Crystal & Case & Method & Remark & Shortest C-Rh distance [Å] & Bader charge of the C solute [e] & Voronoi volume of the C solute [Å³] \\
\hline
high-Σ asymmetric grain boundary in fcc Rh (Σ75, 52.2°, planes (3 $\bar{4}$ 0)/(2 $\bar{1}$1 10)) with interstitial C & stability rank 100 (of 141 sites, from the most stable down) by ML interatomic potential, 0.92 solute atoms per nm² of area & DFT-r2SCAN & it moved off that site as it relaxed & 1.94 & -0.49 & 9.7 \\